Relaxed structures from a DFT study of interstitial O near the interface of SiO2 on the polar faces of 4H-SiC

They can include metastable forms and reference structures, such as a clean host or a free molecule. Learned potentials proposed many of the starting structures, and made any amorphous part.

A periodic cell (C182H16O127Si240, charge -1, net moment 1 μB), relaxed in HSE06:
565
Lattice="10.6704 11.089 0 -11.524 11.089 0 -0.8096 0.6209 25.9901" pbc="T T T"
C 4.057 4.631 0.511
C 3.631 15.721 0.513
C 3.165 7.623 0.638
C 2.74 18.712 0.637
C 0.968 5.298 0.734
C -4.944 6.861 0.714
C 6.152 6.861 0.712
C -2.827 9.03 0.712
C 8.27 9.03 0.711
C -3.562 12.134 0.742
C 7.535 12.134 0.742
C -6.59 12.719 0.655
C 4.505 12.721 0.659
C 0.541 16.387 0.734
C 1.885 2.379 0.772
C -1.084 3.05 0.802
C -1.915 6.065 0.817
C 0.18 8.287 0.817
C -5.793 9.815 0.791
C 5.303 9.816 0.791
C -8.781 10.559 0.771
C 2.315 10.559 0.774
C -0.675 11.199 0.783
C 10.423 11.201 0.778
C 1.458 13.468 0.773
C -1.512 14.139 0.804
C -4.494 14.977 0.788
C 6.604 14.977 0.79
C -2.342 17.155 0.814
C -0.246 19.377 0.814
Si 2.749 5.849 1.181
Si -7.898 13.983 1.243
Si 3.198 13.985 1.245
Si 2.323 16.939 1.182
Si -6.223 8.085 1.343
Si 4.873 8.085 1.342
Si -4.066 10.325 1.284
Si 7.032 10.325 1.282
Si -5.791 16.216 1.302
Si 5.307 16.216 1.304
Si 0.606 3.577 1.398
Si -2.362 4.318 1.402
Si -0.228 6.582 1.448
Si -3.246 7.32 1.36
Si 1.892 8.817 1.356
Si -1.119 9.497 1.39
Si -7.064 11.041 1.372
Si 4.032 11.041 1.373
Si -10.066 11.749 1.393
Si 1.03 11.749 1.395
Si -4.929 13.262 1.361
Si 6.168 13.263 1.362
Si 0.178 14.666 1.398
Si -2.789 15.407 1.401
Si -0.655 17.672 1.446
Si -3.673 18.409 1.357
Si 1.466 19.906 1.355
Si -1.545 20.587 1.387
Si -1.894 12.452 1.511
Si 9.204 12.452 1.51
C 2.749 5.84 3.129
C 2.323 16.929 3.129
C -3.223 7.317 3.239
C -6.222 8.07 3.223
C 4.875 8.071 3.222
C 1.903 8.803 3.24
C -4.065 10.311 3.198
C 7.032 10.311 3.197
C -7.063 11.034 3.247
C 4.033 11.034 3.248
C -4.932 13.238 3.243
C 6.166 13.238 3.244
C -7.904 13.984 3.167
C 3.192 13.985 3.168
C -5.799 16.198 3.2
C 5.299 16.198 3.201
C -3.65 18.407 3.237
C 1.477 19.892 3.238
C 0.618 3.606 3.271
C -2.363 4.355 3.271
C -0.223 6.569 3.297
C -1.1 9.518 3.267
C -10.056 11.755 3.268
C 1.04 11.754 3.27
C -1.924 12.474 3.342
C 9.174 12.475 3.341
C 0.191 14.695 3.271
C -2.79 15.444 3.269
C -0.65 17.659 3.295
C -1.526 20.608 3.264
Si 2.341 4.123 3.827
Si 4.446 6.34 3.827
Si -4.508 8.57 3.842
Si 6.59 8.57 3.839
Si -6.216 14.474 3.848
Si 4.881 14.474 3.849
Si 1.913 15.212 3.827
Si 4.019 17.428 3.829
Si 0.21 1.893 3.928
Si -0.654 4.841 3.899
Si -3.662 5.593 3.86
Si 1.495 7.069 3.858
Si -1.518 7.801 3.896
Si -7.492 9.305 3.872
Si 3.604 9.305 3.871
Si 0.615 10.023 3.888
Si -2.374 10.748 3.907
Si 8.724 10.748 3.905
Si -5.355 11.515 3.869
Si 5.742 11.516 3.867
Si -8.34 12.265 3.863
Si 2.756 12.266 3.863
Si -0.219 12.982 3.929
Si -3.228 13.72 3.896
Si 7.87 13.72 3.897
Si -1.08 15.931 3.897
Si -4.089 16.682 3.858
Si 1.069 18.159 3.856
Si -1.944 18.891 3.892
Si 0.19 21.113 3.886
C 2.343 4.123 5.733
C -3.657 5.593 5.747
C 4.452 6.343 5.726
C 1.492 7.071 5.749
C -4.509 8.563 5.736
C 6.588 8.564 5.734
C -6.212 14.468 5.744
C 4.884 14.466 5.744
C 1.915 15.211 5.733
C -4.084 16.684 5.744
C 4.025 17.43 5.728
C 1.067 18.16 5.745
C 0.2 1.895 5.797
C -0.655 4.847 5.773
C -1.514 7.805 5.772
C -7.49 9.302 5.761
C 3.605 9.302 5.761
C 0.618 10.026 5.778
C -2.376 10.751 5.783
C 8.723 10.752 5.78
C -5.355 11.503 5.756
C 5.741 11.503 5.755
C -8.34 12.26 5.761
C 2.755 12.259 5.761
C -0.228 12.983 5.798
C -3.229 13.719 5.771
C 7.869 13.719 5.773
C -1.081 15.937 5.77
C -1.941 18.895 5.77
C 0.194 21.117 5.774
Si 0.641 3.626 6.383
Si -2.371 4.359 6.376
Si 2.762 5.842 6.384
Si -0.218 6.576 6.375
Si -3.234 7.326 6.366
Si -6.214 8.064 6.376
Si 4.883 8.065 6.371
Si 1.906 8.796 6.392
Si -1.09 9.528 6.405
Si -4.085 10.273 6.403
Si 7.014 10.275 6.397
Si -7.06 11.023 6.396
Si 4.035 11.024 6.392
Si -10.042 11.755 6.407
Si 1.053 11.754 6.407
Si -1.948 12.481 6.389
Si 9.152 12.482 6.388
Si -4.939 13.223 6.38
Si 6.157 13.224 6.379
Si -7.911 13.979 6.389
Si 3.185 13.979 6.389
Si 0.212 14.715 6.382
Si -2.796 15.449 6.371
Si -5.796 16.199 6.358
Si 5.301 16.197 6.362
Si 2.335 16.929 6.383
Si -0.642 17.666 6.371
Si -3.661 18.415 6.361
Si 1.481 19.885 6.39
Si -1.513 20.618 6.401
C -2.365 4.356 8.248
C -0.212 6.58 8.246
C -3.235 7.332 8.233
C -2.79 15.447 8.242
C -5.799 16.203 8.235
C 5.299 16.196 8.237
C -0.637 17.671 8.241
C -3.662 18.423 8.232
C 0.647 3.626 8.256
C 2.761 5.841 8.277
C -6.211 8.059 8.265
C 4.886 8.064 8.262
C -9.19 8.796 8.271
C 1.906 8.796 8.277
C -1.09 9.533 8.285
C -4.086 10.276 8.288
C 7.014 10.279 8.284
C -7.062 11.018 8.287
C 4.034 11.02 8.284
C -10.043 11.758 8.29
C 1.051 11.757 8.291
C -1.95 12.477 8.256
C 9.151 12.479 8.255
C -4.941 13.215 8.257
C 6.154 13.212 8.256
C -7.909 13.974 8.281
C 3.186 13.971 8.282
C 0.217 14.713 8.255
C 2.331 16.925 8.273
C -1.511 20.624 8.279
Si -1.055 3.105 8.849
Si -1.938 6.116 8.83
Si -1.485 14.191 8.848
Si 6.566 14.943 8.834
Si -4.53 14.951 8.824
Si -2.359 17.206 8.819
Si 1.055 5.344 8.909
Si -4.929 6.825 8.889
Si -7.913 7.561 8.915
Si 3.189 7.565 8.915
Si 0.196 8.3 8.902
Si -2.807 9.042 8.915
Si -5.79 9.778 8.934
Si 5.309 9.784 8.92
Si -8.764 10.518 8.92
Si 2.331 10.521 8.915
Si -11.758 11.265 8.908
Si -0.667 11.264 8.91
Si -3.652 12 8.921
Si 7.45 12.006 8.915
Si -6.64 12.739 8.94
Si 4.456 12.739 8.939
Si -9.611 13.488 8.927
Si 1.482 13.488 8.924
Si -7.488 15.696 8.917
Si 3.607 15.695 8.916
Si 0.625 16.432 8.908
Si -5.359 17.921 8.885
Si -0.224 19.39 8.903
Si -3.225 20.135 8.901
C -1.04 3.092 10.705
C -1.939 6.122 10.673
C -1.475 14.177 10.704
C -4.535 14.95 10.665
C 6.56 14.928 10.678
C -2.359 17.215 10.661
C 1.057 5.339 10.811
C -4.924 6.814 10.771
C -7.914 7.554 10.803
C 3.194 7.568 10.816
C 0.193 8.294 10.785
C -2.81 9.041 10.805
C -5.794 9.769 10.832
C 5.311 9.785 10.82
C -8.768 10.52 10.799
C 2.327 10.523 10.8
C -11.762 11.274 10.793
C -0.671 11.273 10.795
C -3.65 12.001 10.827
C 7.456 12.009 10.819
C -9.61 13.497 10.828
C 1.48 13.495 10.825
C -7.481 15.698 10.82
C 3.611 15.691 10.816
C 0.619 16.424 10.808
C -5.357 17.924 10.778
C -0.226 19.385 10.786
C -3.225 20.136 10.79
C -6.64 12.74 10.856
C 4.454 12.736 10.862
Si -2.364 4.354 11.09
Si -2.788 15.448 11.082
Si -5.322 5.084 11.384
Si 2.767 5.842 11.448
Si -0.258 6.556 11.387
Si -3.226 7.298 11.424
Si -9.187 8.794 11.445
Si 1.893 8.798 11.415
Si -1.093 9.54 11.393
Si 7.024 10.279 11.435
Si -10.046 11.759 11.408
Si 1.041 11.762 11.405
Si 6.182 13.248 11.446
Si -4.915 13.256 11.423
Si -5.749 16.186 11.386
Si 2.33 16.925 11.447
Si -0.68 17.655 11.39
Si -3.638 18.391 11.38
Si -1.503 20.63 11.391
Si -1.505 1.424 11.451
Si 0.609 3.619 11.454
Si -6.204 8.023 11.457
Si 4.902 8.063 11.459
Si -4.093 10.269 11.471
Si -7.075 10.998 11.484
Si 4.022 10.998 11.477
Si -1.945 12.51 11.456
Si -7.914 13.988 11.501
Si 3.173 13.987 11.496
Si 0.173 14.707 11.452
C -2.358 4.33 12.81
C -2.761 15.461 12.804
C -5.273 5.044 13.259
C 2.787 5.862 13.349
C -0.28 6.522 13.274
C -3.212 7.268 13.319
C -6.199 7.937 13.322
C -9.194 8.784 13.309
C 1.875 8.796 13.286
C -1.087 9.558 13.251
C -4.069 10.258 13.346
C 7.024 10.279 13.321
C -10.052 11.766 13.26
C 1.046 11.762 13.26
C -4.835 13.509 13.283
C -5.705 16.199 13.266
C 2.338 16.915 13.342
C -0.704 17.628 13.281
C -3.618 18.366 13.273
C -1.5 20.648 13.255
C -1.51 1.451 13.423
C 0.568 3.625 13.404
C 4.919 8.068 13.397
C -7.139 10.987 13.354
C 4.02 10.98 13.399
C -1.947 12.538 13.431
C 6.2 13.251 13.373
C 0.131 14.706 13.4
C -7.94 14.015 13.467
C 3.155 13.999 13.453
Si -0.903 4.789 13.832
Si -3.457 5.439 13.788
Si -1.5 7.802 13.83
Si -1.31 15.906 13.833
Si -3.876 16.539 13.783
Si -1.918 18.908 13.832
Si -2.738 2.876 13.867
Si -6.561 6.245 13.884
Si 4.551 6.317 13.917
Si 1.417 7.068 13.88
Si -10.454 10.027 13.878
Si 0.607 10.04 13.876
Si -2.384 10.763 13.933
Si 8.739 10.773 13.917
Si -8.364 12.229 13.947
Si -3.127 14.004 13.874
Si 4.927 14.482 13.948
Si 1.006 18.162 13.899
Si 0.23 1.87 13.988
Si 2.248 4.199 14.035
Si 6.668 8.53 13.951
Si 3.551 9.221 14.024
Si 5.747 11.514 13.961
Si 2.73 12.232 13.955
Si -0.209 12.957 13.986
Si -6.188 14.533 13.979
Si 1.811 15.27 14.032
Si -4.545 8.527 14.117
Si -7.429 9.156 14.165
Si -5.534 10.986 14.257
C -2.372 4.395 15.124
O -5.902 9.588 15.062
C -2.778 15.521 15.122
H 1.266 7.132 15.325
H 0.8 18.116 15.343
O -6.354 6.11 15.528
O 4.784 6.205 15.55
O -1.37 7.95 15.456
O -10.469 10.224 15.521
O 0.672 10.214 15.521
O 8.733 10.517 15.548
O -5.389 12.039 15.484
O -1.983 19.033 15.464
O 6.996 8.564 15.583
O 3.323 8.957 15.644
O -2.333 10.484 15.56
O 5.64 11.539 15.581
O -8.565 12.091 15.583
O 2.522 12.116 15.586
O -0.006 12.744 15.647
O 5.09 14.684 15.58
O -6.022 14.777 15.6
O 0.44 1.67 15.651
O 2 4.496 15.653
O -3.896 8.369 15.667
O -8.097 8.729 15.654
O 1.556 15.534 15.653
Si -2.458 8.955 16.128
Si -3.03 20.096 16.11
H -2.386 4.434 16.21
Si -9.996 11.623 16.207
Si 1.097 11.632 16.209
H -2.792 15.561 16.207
Si 4.729 15.965 16.498
Si -6.349 16.055 16.528
H -0.702 1.808 17.071
Si 2.387 5.164 17.084
O 2.422 6.777 17.079
Si 3.068 8.265 17.101
Si 5.783 11.855 17.143
Si -5.307 12.014 17.097
H -1.122 12.872 17.094
Si 1.951 16.145 17.107
Si -8.126 8.179 17.158
O 1.978 17.748 17.215
O 7.015 12.876 17.339
O -4.067 12.991 17.391
O 3.437 15.58 17.395
O -7.654 15.714 17.418
O -4.865 5.261 17.638
O -2.157 8.956 17.695
O -5.075 10.508 17.664
O 4.451 12.574 17.74
O -5.259 16.405 17.665
O -2.766 20.052 17.68
O 4.525 8.2 17.786
O -6.629 8.262 17.764
O -9.856 11.467 17.808
O 1.212 11.498 17.814
O -6.64 12.668 17.756
O -1.078 1.603 17.937
O 6.045 10.426 17.873
O -1.492 12.665 17.961
O -9.116 9.017 18.138
O 2.079 9.112 18.063
O 1.482 4.63 18.314
O 1.052 15.563 18.32
Si -2.88 13.304 18.422
Si 8.175 13.271 18.39
O -2.417 3.804 18.541
Si -5.524 9.176 18.485
Si 5.566 9.079 18.634
O -2.744 14.92 18.55
O -2.176 6.512 18.728
O -2.548 17.614 18.751
Si -2.692 8.042 18.903
O -4.299 8.192 18.872
Si -9.631 10.312 18.948
Si 1.471 10.331 18.935
Si -3.131 19.116 18.936
O -4.743 19.179 19.028
Si -5.265 5.049 19.229
Si 4.122 13.305 19.151
Si -7.002 13.388 19.161
O -8.575 13.735 19.269
O 2.556 13.653 19.339
Si -5.646 16.196 19.264
O 5.028 14.585 19.443
Si -2.448 5.111 19.499
O -6.099 14.666 19.471
Si -2.806 16.209 19.522
Si 1.849 3.753 19.639
O 0.07 10.026 19.672
Si 1.44 14.757 19.677
H 4.35 17.042 19.678
H -6.665 17.13 19.733
O -0.366 21.186 19.705
O -3.319 12.592 19.808
O 7.766 12.552 19.782
O -6.139 9.701 19.875
O 4.854 9.54 19.996
O -3.932 5.277 20.122
O -8.558 10.655 20.136
O -4.293 16.355 20.141
O 0.485 3.066 20.177
O 2.513 10.672 20.153
O 0.084 14.078 20.244
O -2.097 8.641 20.272
O 4.565 12.235 20.269
O -6.605 12.337 20.311
O -2.498 19.751 20.264
Si -7.01 10.813 20.624
O -1.367 4.894 20.675
Si 4.061 10.763 20.663
O -1.73 15.975 20.699
Si -1.02 9.708 20.821
Si -1.442 20.819 20.844
O 2.414 4.685 20.869
O 1.988 15.744 20.873
Si -0.548 3.642 21.294
O -1.83 11.012 21.334
Si -2.839 12.28 21.307
Si 8.241 12.28 21.294
Si -0.946 14.707 21.336
O 9.245 11.011 21.368
O -1.578 2.498 21.746
O 1.053 6.718 21.772
O -1.998 13.583 21.787
O 0.63 17.796 21.769
O -0.262 9.018 22.078
O -0.68 20.106 22.084
Si 1.646 5.263 22.177
O -6.548 10.673 22.175
O 4.515 10.688 22.219
O -4.169 12.039 22.219
O 6.91 12.052 22.21
Si 1.232 16.345 22.18
O 0.396 4.245 22.487
O -0.005 15.322 22.523
Si 0.185 7.646 22.772
Si -0.233 18.729 22.769
Si -5.473 11.523 23.053
Si 5.618 11.536 23.065
O -1.128 6.794 23.229
O -1.549 17.881 23.227
O 2.532 5.495 23.512
O 2.123 16.602 23.506
O -6.317 12.64 23.832
O 4.79 12.657 23.85
O -2.265 4.46 24.129
O 1.137 7.931 24.056
O -2.69 15.55 24.13
O 0.718 19.015 24.053
O -7.402 14.786 24.24
O 3.683 14.789 24.241
O -1.339 2.03 24.339
O -6.017 5.993 24.331
O -7.164 8.183 24.288
O -4.422 8.246 24.306
O 3.927 8.183 24.287
O -4.937 10.647 24.289
O 6.167 10.655 24.291
O -6.453 17.084 24.324
O -4.855 19.338 24.303
O -8.713 10.119 24.352
O 2.382 10.119 24.355
O -2.391 10.381 24.361
O -11.099 11.245 24.354
O -0.003 11.245 24.357
O -8.904 12.675 24.386
O 2.194 12.673 24.387
O -1.762 13.121 24.351
O -2.815 21.466 24.361
Si -1.506 5.876 24.495
Si -1.93 16.965 24.494
Si -7.847 16.26 24.615
Si 3.254 16.266 24.618
Si -5.781 7.515 24.84
Si 5.311 7.515 24.837
Si -8.658 8.565 24.78
Si 2.434 8.565 24.782
Si -3.788 9.677 24.849
Si 7.31 9.677 24.848
Si -7.446 13.288 24.759
Si 3.647 13.294 24.767
Si -9.6 11.322 24.922
Si 1.496 11.322 24.924
Si -1.466 11.627 24.914
Si 9.631 11.627 24.908
Si -2.299 3.121 25.07
Si -2.727 14.211 25.073
O -0.099 5.666 25.313
O -0.524 16.755 25.313
O -2.544 6.76 25.376
O -4.079 13.233 25.356
O 7.021 13.232 25.357
O -2.97 17.851 25.373
H 0.992 3.008 25.669
H -0.649 8.863 25.713
H -6.631 10.447 25.689
H 4.463 10.448 25.688
H 0.565 14.097 25.669
H -5.273 15.585 25.685
H 5.826 15.585 25.686
H -1.074 19.953 25.71
